Calculated properties

the aqueous cleavage of the Si-Si bond of Si(OH)-Si at a corner of a ten-atom cage cut from silicon and capped with H, as on a (111) face (a cluster model of silicon) by HF2⁻ with NH4⁺, 3 further explicit waters, etchant at 1 mol/L, its parts already together, associative path by r2SCAN-D4/SMD//B3LYP-D4 (remark: this method missed its lab check) -> Gibbs free energy of association of the separated reactants into the reactant complex at 25 °C 13.5 kJ/mol, Gibbs free energy of the first transition state (Si-F bond formation) relative to the separated reactants at 25 °C 51.8 kJ/mol, ΔG of the first intermediate (adduct) vs. separated reactants at 25 °C 43.2 kJ/mol, relative Gibbs energy ΔG of INT2 (bond cleaved, incoming group bound to the central atom, 25 °C, separated reactants as zero) 58.7 kJ/mol, ΔG(TS3, 2 H transfers) vs. separated reactants at 25 °C 63.5 kJ/mol, free energy of the product complex with respect to the isolated reactants at 25 °C -52.8 kJ/mol
amorphous oxide of In and Ga in the atomic ratio 1:5, Ga atom (neighbours O at 1.83, 1.86 and 1.87 Å; H at 1.58 Å; nearest metal Ga at 2.93 Å; 1.58 Å from the defect) at an O vacancy holding two H (charge 0; as two H on metals; the missing O was bonded to 3 Ga; nearest metals Ga at 1.9 Å, Ga at 2.0 Å, Ga at 2.1 Å, Ga at 3.7 Å and Ga at 3.9 Å) by LAK on r2SCAN geometries (remark: such values missed their lab check; a learned potential made the glass) -> nuclear quadrupole coupling constant C_Q of ⁷¹Ga -19.3 MHz, quadrupolar asymmetry parameter η_Q 0.17
the first transition state in the aqueous cleavage of the Si-N bond of Si(NH2)2(OH)-NHSiH3 (a cluster model of silicon nitride) by acid hydrolysis with H3O⁺, 1 further explicit water, etchant at 1 mol/L, associative path; at this point: Si-O forms by B3LYP-D4/C-PCM -> Si–N(leaving group) distance 1.705 Å, magnitude of the unstable-mode frequency 108 cm^-1, Si-O distance (forming bond) 2.367 Å, forming bond–leaving group bond angle 86 deg
Mg-Zr co-doped wurtzite AlN with 16.7% Mg and 16.7% Zr on the cation sites, film orientation (0001), -3% biaxial strain, single quasi-random Al32Mg8Zr8N48 supercell, lowest unconstrained path located for switching 48 formula units by r2SCAN+rVV10 (remark: not checked against measurements) -> switching barrier E_b 67.4 meV per formula unit
bare Co(0001) slab, surface Co atom (bonded to 9 Co, and to Cl of the adsorbate; 0.1 Å above the adsorbate-free surface's top heavy atom; one of 6 alike) beside intact adsorbed TiCl4, 1.19 nm⁻² coverage by r2SCAN ΔSCF on r2SCAN+rVV10 geometries (remark: its lab check passed, but had no case like this; its calibration, in a metal, may not carry over; about the mean of a spin-split line) -> Co 2p3/2 binding energy (referenced to the Fermi level, calibrated to one measured line) 778.22 eV
gaseous PtCp2, name: bis(cyclopentadienyl)platinum by binary-encounter-Bethe (BEB) theory on G0W0 levels//ωB97X-D3(BJ) (remark: not checked against measurements) -> total electron ionization cross section at 50 eV 32.2 Å², total electron ionization cross section at 70 eV 33.5 Å², total electron ionization cross section at 100 eV 32.2 Å², total electron ionization cross section at 200 eV 25.2 Å², total electron ionization cross section at 500 eV 14.7 Å², total electron ionization cross section at 1000 eV 8.90 Å²
Si0.5Ge0.5(100)-(2×1), with one H on each dimer atom, reaction Si-H* + Ti(NMe2)4 → Si-Ti(NMe2)3* + HNMe2 (ligand exchange on a hydrogen-ended surface), 1.22 nm² cell by RPBE//r2SCAN+rVV10 (remark: not checked against measurements; a lower path may exist; one random arrangement of the alloy; the saddle covers only part of the step) -> activation energy from the adsorbed state 0.69 eV, E_TS − E(separated reactants) 1.23 eV, reverse activation energy from the adsorbed products -0.18 eV, overall activation energy, largest rise from any state to a later one, with desorption included 1.41 eV
OH-saturated 4H-SiC(0001) surface, one OH per top Si, reaction O-H* + ZnEt2 → O-ZnEt* + C2H6 (first ligand exchange), in-plane supercell area of 0.98 nm² by r2SCAN+rVV10 (remark: on the hexagonally stacked one of this polytype's two terraces) -> top of the slab's occupied states referenced to vacuum before the step -5.80 eV, vacuum-aligned lowest empty level of the slab before the surface reaction -3.02 eV, μ_z(TS) − μ_z(initial surface) per cell with z pointing out of the surface -0.08 e Å